Simulation summary

Compound, Space group, Theory, Remark, Result
YLuF2Cl4, "C2, monoclinic", PBEsol, -, "orientationally averaged effective hole mass (harmonic average) 1.483 m₀; Hill shear modulus 24.33 GPa; Hill-averaged Young's modulus 64.85 GPa; Γ-point frequency of the computational cell's topmost phonon branch 474.4 cm-1; energy of mixing ΔE_mix (reference states: LuFCl2 and YFCl2, both in space group C2/c) 0.438 meV per atom; isotropic Poisson ratio (VRH) 0.333"
CAl4Cl6O, R3m, r2SCAN+D3(BJ)-ATM, doubtful, orientationally averaged effective hole mass (harmonic average) 1.513 m₀
BaSnS2, "Pm, monoclinic", PBEsol, -, orientationally averaged effective hole mass (harmonic average) 0.285 m₀; Hill shear modulus 22.35 GPa; Hill-averaged Young's modulus 56.92 GPa; isotropic Poisson ratio (VRH) 0.273; v_L (polycrystal) 3.823 km/s
Mg4ZnS5, "I-4m2, tetragonal", r2SCAN, -, orientationally averaged effective hole mass (harmonic average) 0.827 m₀
LiCdBiF6, P3, PBEsol, -, orientationally averaged effective hole mass (harmonic average) 1.659 m₀; Hill shear modulus 31.35 GPa; Hill-averaged Young's modulus 83.10 GPa; stiffness matrix element C11 107.1 GPa; stiffness matrix element C12 56.73 GPa
KGe2H3O5, "P1, triclinic", r2SCAN+D3(BJ), doubtful, orientationally averaged effective hole mass (harmonic average) 2.771 m₀
SrBeSbH, "P3m1, trigonal", PBEsol, -, orientationally averaged effective hole mass (harmonic average) 0.622 m₀; Hill shear modulus 42.40 GPa; Hill-averaged Young's modulus 100.4 GPa; stiffness matrix element C11 130.2 GPa; stiffness matrix element C12 26.47 GPa
CoIr3Sb4Se4, "R3, rhombohedral", BLYP+U, -, orientationally averaged effective hole mass (harmonic average) 0.385 m₀
Ga4Al3N7, "R3m, rhombohedral", r2SCAN, -, orientationally averaged effective hole mass (harmonic average) 0.625 m₀
Pb3CdS2Se2, "R3m, rhombohedral", PBEsol, -, orientationally averaged effective hole mass (harmonic average) 0.244 m₀; Hill shear modulus 24.70 GPa; Hill-averaged Young's modulus 65.35 GPa; stiffness matrix element C11 90.23 GPa; stiffness matrix element C12 46.34 GPa
Co4SbAs3S4, "P1, triclinic", PBEsol, -, "orientationally averaged effective hole mass (harmonic average) 0.561 m₀; Hill shear modulus 110.1 GPa; Hill-averaged Young's modulus 266.3 GPa; Γ-point frequency of the computational cell's topmost phonon branch 400.6 cm-1; energy of mixing ΔE_mix (reference states: CoAsS and CoSbS, both in space group Pca21) 19.20 meV per atom; isotropic Poisson ratio (VRH) 0.209"
Ag3AuSe2, R-3m, r2SCAN, -, orientationally averaged effective hole mass (harmonic average) 0.629 m₀
Gd3Rb2TlS6, "C2/m, monoclinic", HSE06, -, "orientationally averaged effective hole mass (harmonic average) 1.334 m₀; Hill shear modulus 27.01 GPa; Hill-averaged Young's modulus 67.32 GPa; Γ-point frequency of the computational cell's topmost phonon branch 265.0 cm-1; maximum atom-resolved spin moment 7.018 Bohr magnetons; energy of mixing ΔE_mix (reference states: GdTlS2 and GdRbS2, both in space group R-3m) -2.363 meV per atom"
MnHfBr6, "R-3, rhombohedral", PBEsol, -, orientationally averaged effective hole mass (harmonic average) 2.518 m₀; Γ-point frequency of the computational cell's topmost phonon branch 221.6 cm-1; maximum atom-resolved spin moment 4.411 Bohr magnetons
GaVO4, "Fd-3m, cubic", PBEsol, -, orientationally averaged effective hole mass (harmonic average) 1.855 m₀; Hill shear modulus 42.05 GPa; Hill-averaged Young's modulus 117.4 GPa; isotropic Poisson ratio (VRH) 0.396
Sr2ZnO3, "Immm, orthorhombic", r2SCAN, doubtful, orientationally averaged effective hole mass (harmonic average) 1.039 m₀
Mg4Al3GaAs4O4, P1, r2SCAN, -, "orientationally averaged effective hole mass (harmonic average) 1.097 m₀; Γ-point frequency of the computational cell's topmost phonon branch 607.4 cm-1; energy of mixing ΔE_mix (reference states: MgGaAsO and MgAlAsO, both in space group Pca21) 0.567 meV per atom"
CaCu2O4, Pmna, r2SCAN, doubtful, orientationally averaged effective hole mass (harmonic average) 2.651 m₀
FrYO2, "P63/mmc, hexagonal", LDA, -, orientationally averaged effective hole mass (harmonic average) 0.775 m₀
Cs3Ag3Sb2, R-3m, r2SCAN, -, orientationally averaged effective hole mass (harmonic average) 0.752 m₀
RbLiTlSb, "R3m, rhombohedral", r2SCAN, -, orientationally averaged effective hole mass (harmonic average) 0.428 m₀
Ca3SeC3, "P-6m2, hexagonal", HLE17, -, orientationally averaged effective hole mass (harmonic average) 0.819 m₀
Ba4AsCl5, Immm, optB86b-vdW, doubtful, orientationally averaged effective hole mass (harmonic average) 2.573 m₀
Cs3Ag3P2, "R-3m, rhombohedral", MVS, -, orientationally averaged effective hole mass (harmonic average) 1.157 m₀
CsTlIn2Cl4, "P2/m, monoclinic", r2SCAN+rVV10, doubtful, orientationally averaged effective hole mass (harmonic average) 1.382 m₀
Al4As3Sb, "R3m, rhombohedral", r2SCAN, -, orientationally averaged effective hole mass (harmonic average) 0.279 m₀
YInS3, "Cmc21, orthorhombic", r2SCAN+D3(BJ), -, orientationally averaged effective hole mass (harmonic average) 0.647 m₀
InGaBP3, "P3m1, trigonal", LDA, doubtful: the gap is so narrow that the bands may be inverted, orientationally averaged effective hole mass (harmonic average) 0.196 m₀
SrCa2Zr3N6, "C2/m, monoclinic", r2SCAN, -, "orientationally averaged effective hole mass (harmonic average) 0.423 m₀; Γ-point frequency of the computational cell's topmost phonon branch 612.6 cm-1; energy of mixing ΔE_mix (reference states: CaZrN2 and SrZrN2, both in space group R-3m) 14.58 meV per atom"
BaCaBiSbO6, "R3, rhombohedral", r2SCAN+D3(BJ)-ATM, doubtful, orientationally averaged effective hole mass (harmonic average) 1.267 m₀
MgBeZn2Se4, R3m, PBEsol, -, orientationally averaged effective hole mass (harmonic average) 0.348 m₀; Hill shear modulus 25.66 GPa; Hill-averaged Young's modulus 67.64 GPa; stiffness matrix element C11 100.6 GPa; stiffness matrix element C12 42.93 GPa
Cs2NaIrO6, "Fm-3m, cubic", r2SCAN, doubtful, orientationally averaged effective hole mass (harmonic average) 4.870 m₀